Calculated properties

HSE06 gives AcCdCr2O8 (I-4m2) a theoretical smallest direct band-gap energy E_g,dir of 1.81 eV.
HSE06 gives trigonal Sc4Rb2O7 (No. 162) a theoretical smallest direct band-gap energy E_g,dir of 6.14 eV and a theoretical fundamental gap including spin–orbit effects of 5.99 eV.
r2SCAN+rVV10 gives C8H5F3O2 (P21/c) a theoretical smallest direct band-gap energy E_g,dir of 3.79 eV.
HSE06 predicts that monoclinic LiCsSi2O5 (No. 4) has a theoretical smallest direct band-gap energy E_g,dir of 6.74 eV and a theoretical fundamental gap including spin–orbit effects of 6.64 eV.
HSE06 predicts that tetragonal Pd2La2O5 (No. 84) has a theoretical smallest direct band-gap energy E_g,dir of 2.97 eV and a theoretical fundamental gap including spin–orbit effects of 2.85 eV.
HSE06 predicts that triclinic Na2LiP3O9·4H2O (No. 2) has a theoretical smallest direct band-gap energy E_g,dir of 7.15 eV and a theoretical fundamental gap including spin–orbit effects of 7.11 eV.
r²SCAN gives monoclinic LaBa2F7 (No. 14) a theoretical smallest direct band-gap energy E_g,dir of 6.95 eV.
HSE06 gives C12H12N2O2S2Zn (Fdd2) a theoretical smallest direct band-gap energy E_g,dir of 3.08 eV and a theoretical fundamental gap including spin–orbit effects of 3.08 eV.